DFT results

Formula, Space group, Case, Functional, Remark, Result
cubic Ag, "Fm-3m, cubic", "freestanding 4.03 nm (111) film, 17-layer slab", PBEsol on rescaled r²SCAN geometries, this method missed its lab check on elements' work functions, Φ 4.57 eV
bare Ir(111), -, 1.02 nm² cell, r²SCAN+rVV10, -, workfunction 5.63 eV
cubic N1 Ti1, "Fm-3m, cubic", "free-standing [100] nanowire (d = 0.83 nm), 24-atom Ti12N12 repeat unit", RPBE on rescaled r²SCAN geometries, this method missed its lab check on elements' work functions, Φ 2.64 eV
coherently strained Zr on Mo(100), -, overlayer coverage Θ = 1 monolayer, r²SCAN+rVV10, the slab's magnetism may be an artefact, "electron work function 3.91 eV; shortest distance between the first layer and substrate Mo atoms 2.83 angstrom; first-layer Bader charge per atom 0.71 e; abs(μ_spin) per atom (Hirshfeld, top layer) 0.24 μ_B; d-band center of the top layer relative to the Fermi level 1.31 eV"
adlayer of EtCp on Ni-terminated δ-Ni2Si(100) (axes b < a < c), -, periodic surface cell of 1.57 square nanometres, rev-vdW-DF2, lies above a mixture of thinner and denser layers in rev-vdW-DF2, "work function at a coverage of 3.2 per nm² 4.12 eV; mean net charge per adsorbate from Bader analysis, coverage 3.2 per nm² -0.35 e"
Co/Si-terminated CoSi(100) with an adlayer of H atoms, -, periodic surface cell of 1.17 square nanometres, rev-vdW-DF2, -, "work function at a coverage of 20.5 per nm² 4.40 eV; mean net charge per adsorbate from Bader analysis, coverage 20.5 per nm² -0.38 e"
NH adlayer on Si-terminated Mo3Si(110), -, periodic surface cell of 1.35 square nanometres, rev-vdW-DF2, -, "work function at a coverage of 8.9 per nm² 2.66 eV; mean net charge per adsorbate from Bader analysis, coverage 8.9 per nm² -1.25 e"
CO adlayer on Si-terminated NiSi2(111), -, periodic surface cell of 1.15 square nanometres, rev-vdW-DF2, at best metastable in rev-vdW-DF2, "work function at a coverage of 7.8 per nm² 5.31 eV; mean net charge per adsorbate from Bader analysis, coverage 7.8 per nm² -0.58 e; work function at a coverage of 9.5 per nm² 5.37 eV; mean net charge per adsorbate from Bader analysis, coverage 9.5 per nm² -0.56 e"
"adsorption layer of CHC on the (021) facet of TiSi2 (C49 phase, silicon termination, cell edges a < c < b)", -, periodic surface cell of 1.36 square nanometres, rev-vdW-DF2, the surface itself rearranges, "work function at a coverage of 15.5 per nm² 3.31 eV; mean net charge per adsorbate from Bader analysis, coverage 15.5 per nm² -1.63 e"
adlayer of atomic N on Al-terminated D023-ZrAl3(110), -, periodic surface cell of 1.47 square nanometres, rev-vdW-DF2, -, "work function at a coverage of 0.7 per nm² 4.22 eV; mean net charge per adsorbate from Bader analysis, coverage 0.7 per nm² -2.15 e; work function at a coverage of 2.0 per nm² 4.17 eV; mean net charge per adsorbate from Bader analysis, coverage 2.0 per nm² -2.15 e"
coherently strained W on Nb(100), -, 2 atomic layers thick, r²SCAN+rVV10, -, "electron work function 4.13 eV; shortest distance between the first layer and substrate Nb atoms 2.87 angstrom; first-layer Bader charge per atom -0.26 e; abs(μ_spin) per atom (Hirshfeld, top layer) 0.60 μ_B; d-band center of the top layer relative to the Fermi level 0.11 eV"
pseudomorphic Re on Hf(0001), -, 1 monolayer, r²SCAN+rVV10, the slab's magnetism may be an artefact, "electron work function 4.44 eV; shortest distance between the first layer and substrate Hf atoms 2.60 angstrom; abs(μ_spin) per atom (Hirshfeld, top layer) 0.00 μ_B; d-band center of the top layer relative to the Fermi level 0.07 eV"